Formula, Space group, System, Theory, Result
ordered WSe1.25Te0.75, P3m1, +3% uniaxial strain parallel to [1-100], r²SCAN+rVV10, E_strained − E_unstrained 10.05 meV/atom; uniaxial tensile stress (negative in compression) 4.684 GPa
Pt2Mo-type VNi2, -, +2% uniaxial strain parallel to [001], PET-OMAD-S (machine-learned potential), E_strained − E_unstrained 3.844 meV/atom; uniaxial tensile stress (negative in compression) 5.394 GPa
ZrNbSe4, I-4m2, -0.5% uniaxial strain along [001], PET-OMAD-S (machine-learned potential), E_strained − E_unstrained 0.123 meV/atom; uniaxial tensile stress (negative in compression) -0.351 GPa
ordered AlSnSe1.5S0.5, Fmm2, -4.5% uniaxial strain parallel to [010], PET-OMat-S (machine-learned potential), E_strained − E_unstrained 5.914 meV/atom; uniaxial tensile stress (negative in compression) -1.694 GPa
antifluorite magnesium silicide, -, +4.5% shear deformation between [001] and [110], CHGNet 0.3.0 (machine-learned potential), E_strained − E_unstrained 0.914 meV/atom; shear stress 0.354 GPa
RbLaSnBr6, P312, +1% biaxial strain in the (11-20) plane, PET-OMat-S (machine-learned potential), E_strained − E_unstrained 0.297 meV/atom; average in-plane stress (σ_xx + σ_yy)/2 (tensile > 0) 0.107 GPa
MgZnO2, C2/m, "-3% uniaxial strain along [010], other dimensions held", LDA, E_strained − E_unstrained 9.343 meV/atom; uniaxial tensile stress (negative in compression) -11.19 GPa
OsRuFe2P8, C2/m, -1% uniaxial strain parallel to [001], PBEsol, E_strained − E_unstrained 2.010 meV/atom; uniaxial tensile stress (negative in compression) -4.804 GPa
ordered Ga0.5Al0.5Te0.5S0.5, P3m1, under biaxial strain of -0.8% in the (0001) plane, r²SCAN+rVV10, E_strained − E_unstrained 1.247 meV/atom; average in-plane stress (σ_xx + σ_yy)/2 (tensile > 0) -0.949 GPa
chalcopyrite zinc silicon phosphide, I-42d, under biaxial strain of +1.5% in the (001) plane, PBEsol, E_strained − E_unstrained 3.303 meV/atom; average in-plane stress (σ_xx + σ_yy)/2 (tensile > 0) 2.013 GPa
ordered GaP0.2As0.2Sb0.6, R3m, "+1.5% uniaxial deformation along [11-20], cell otherwise fixed", HSE06, E_strained − E_unstrained 2.090 meV/atom; uniaxial tensile stress (negative in compression) 1.685 GPa
Cd4Hg2STe5, P3m1, "under biaxial strain of +2% in the (0001) plane, other dimensions fixed", Stillinger-Weber (force field), E_strained − E_unstrained 8.465 meV/atom; average in-plane stress (σ_xx + σ_yy)/2 (tensile > 0) 2.028 GPa